First-principles data

Task: estimate the r2SCAN result for AgCuO2 [C2/m].
Answer: density ρ 7.03 g/cm3, decomposition energy (negative if stable) 28 meV atom⁻¹, cohesive energy Ec 3.59 eV per atom and electronic DOS g(EF) 0.15 per eV per atom

Q: What does r2SCAN+rVV10 give for Ba₄Sb₂Te [I4̄2d]?
A: The density ρ is 5.37 g/cm3, the decomposition energy (negative if stable) is -50 meV atom⁻¹ and the cohesive energy Ec is 4.01 eV per atom.